Computed values

[r²SCAN] pyrochlore Hg2Ru2O7: mass per unit volume = 8.89 g/cm^3, ΔE vs. competing phases = -59 meV/atom, cohesive energy per atom = 3.90 eV/atom
[r²SCAN] La6MoO12 [R-3]: mass per unit volume = 6.13 g/cm^3, ΔE vs. competing phases = 8 meV/atom, cohesive energy per atom = 6.77 eV/atom
[r²SCAN] Ti3W2O12(010) [Pbcn] (remark: perhaps lowered by a distortion): surface formation energy = 0.72 J m-2
[r²SCAN+rVV10] AgCu8Mg16In7Se32 [P1]: atomic volume = 25.1 Å³/atom
[r²SCAN] MoBe8Sn4Si3As16 [I-4]: atomic volume = 20.8 Å³/atom
[G₀W₀@r²SCAN] Y2O2Se [P-3m1]: calculated Eg^G₀W₀ = 3.93 eV
[r²SCAN] rhombohedral SmOF: STH level depth = 2.28 eV, hole self-trapping energy = 0.76 eV, activation energy for hole hopping = 0.128 eV
[r²SCAN] CuW23N48 [C222]: largest local moment = 0.84 Bohr magnetons, saturation magnetic polarisation Js = 0.04 T, unsigned degree of spin polarisation at EF = 100 %, min(E_non-FM) − EFM = 7 meV per magnetic atom